DFT results

At the r²SCAN+SOC level, orthorhombic ordered Hg0.25Zn0.75S (space group Pmn2_1) shows a thermopower of the undoped material at 900 K assuming DOS-proportional scattering of -973 μV/K.

According to DFT-r2SCAN, α-Na2S2 (space group P-62m) (remark: signs depend on the cell's orientation) has a Pockels coefficient r11 of 0.14 pm/V.

At the r²SCAN+SOC level, cubic YbMgNiH4 (space group P2_13) (remark: The undoped crystal's own electrons and holes change the coefficient by 10 μV/K or more up to 10²⁰ per cm³ at 300 K, up to 10²¹ at 600 K and up to 10²¹ at 900 K, and the second set's often at heavier doping and lower temperature too. Those values, of which some even have their sign reversed, hang on the gap, and on giving electrons and holes the same relaxation time. r2SCAN usually makes a gap too narrow. HSE06 gives these bands a gap of 1.86 eV; The holes are so heavy that they may hop rather than move in bands, which the calculation assumes) shows an intrinsic carrier concentration at room temperature of 1.5e+18 cm^-3, an intrinsic carrier concentration at 600 K of 1.6e+20 cm^-3 and an intrinsic carrier concentration at 900 K of 8.2e+20 cm^-3.

According to r²SCAN+SOC, trigonal Cs2CeCl6 (space group P-3m1) has a conductivity-to-relaxation-time ratio (undoped, a direction, 900 K) of 0.00015 ×10¹⁸ per Ω m s and an intrinsic c-axis conductivity per unit relaxation time (σ_c/τ) at T = 900 K of 0.00012 ×10¹⁸ per Ω m s.

According to r²SCAN+U, monoclinic V2(SO4)3 (space group C2/c) (at 300 K) has an ω at 50% κ_ph accumulation (100 nm grains) of 67 cm^-1 and an ω at 90% κ_ph accumulation (100 nm grains) of 291 cm^-1.

According to DFT-r2SCAN, TeO3 (space group R-3c) has an rms atomic displacement of tellurium per Cartesian direction at 298 K of 0.048 Å and an rms atomic displacement of oxygen per Cartesian direction at 298 K of 0.073 Å.

At the DFT-r2SCAN level, monoclinic ordered Sr1.5Ca0.5CuO3 (space group Cm) (at 300 K) shows a κ_lat of 5.7 W m-1 K-1, a phonon thermal conductivity of the isotopically pure crystal of 5.7 W m-1 K-1, a lattice thermal conductivity at a crystallite size of 100 nm of 4.0 W m-1 K-1, a lattice component of thermal diffusivity of 2.2 mm²/s, a volumetric specific heat at constant volume of 2.53 MJ/(m³ K) and a heat-capacity-weighted phonon–phonon linewidth in per cent of frequency of 2.5.

According to r²SCAN+U and HSE06, Ca2MnHfO6 (space group P21/c) has a highest polar longitudinal optical phonon frequency of 766 cm^-1.

At the DFT-r2SCAN level, triclinic Ca2Nb2O7 (space group P-1) (at 600 K) shows an ω at 50% κ_ph accumulation (100 nm grains) of 63 cm^-1 and an ω at 90% κ_ph accumulation (100 nm grains) of 571 cm^-1.

According to DFT-r2SCAN, tetragonal KBC4N4 (space group I4_1/a) has an rms atomic displacement of potassium per Cartesian direction at 298 K of 0.185 Å, an rms atomic displacement of boron per Cartesian direction at 298 K of 0.158 Å, an rms atomic displacement of carbon per Cartesian direction at 298 K of 0.170 Å and an rms atomic displacement of nitrogen per Cartesian direction at 298 K of 0.204 Å.

According to HSE06+SOC, valence-band holes in tetragonal Tl2HgSnSe4 (space group I-42m) has a thermopower at 900 K for a doping level of 1e+18 cm⁻³ of 507 μV/K, a thermopower at 900 K for a doping level of 1e+19 cm⁻³ of 354 μV/K, a thermopower at 900 K for a doping level of 1e+20 cm⁻³ of 169 μV/K and a thermopower at 900 K for a doping level of 1e+21 cm⁻³ of 49 μV/K.

According to HSE06+SOC, CaAl2Te4 (space group P4/nbm) has a thermopower of the undoped material at 900 K assuming DOS-proportional scattering of -955 μV/K.